{"formula": "ZnEt2 adsorbed on θ-TaN(0001), with a full layer of NH in the places of the next N", "case": "coverage 1.12 per nm², intact", "xc": "r2SCAN+rVV10", "remark": "an idealized termination", "substrate deformation energy E_def,sub [eV]": 0.01, "deformation energy of the adsorbate [eV]": 0.01, "interaction energy of the deformed adsorbate and surface [eV]": -0.64, "nonlocal dispersion contribution to the adsorption energy [eV]": -0.44}